First-principles data

formula  system  method  average length of the stretching bonds [Å]
α-cristobalite SiO2(101) with 4.9 single silanols per nm²  band of the O-H stretch of weakly hydrogen-bonded OH bonded to Si (the lower in wavenumber of 2 such; one mode per cell) at the reacting site before the step O-H* + SiH2I2 → O-SiH2I* + HI, 1.6 nm² cell  rev-vdW-DF2  0.981